Calculated properties

crystal; system; theory; remark; result
the reaction Sc(CH3)Cp2* → ScCp2* + CH3* on Al/Sc-terminated Al3Sc(111); -; rev-vdW-DF2; -; "length of the breaking Sc-C bond in the transition state 3.09 Å; magnitude of the TS imaginary frequency with the slab atoms held fixed 153 cm⁻¹; Q_ads^TS (Bader, net) -0.56 e; E_ZPE(TS) − E_ZPE(IS) -0.05 eV"
reaction Sc(MeCp)2* + H* → Sc(MeCp)* + MeCpH* on Sc/Si-terminated ScSi(010) (axes c < a < b); MeCpH: 1-methylcyclopentadiene; rev-vdW-DF2; "the saddle is only one stage's, and another may be higher; DFT didn't follow the whole path"; "length of the breaking Sc-C bond in the transition state 2.44 Å; transition-state C–H distance for the bond being formed 1.47 Å; magnitude of the TS imaginary frequency with the slab atoms held fixed 900 cm⁻¹; Q_ads^TS (Bader, net) -0.91 e; E_ZPE(TS) − E_ZPE(IS) -0.07 eV"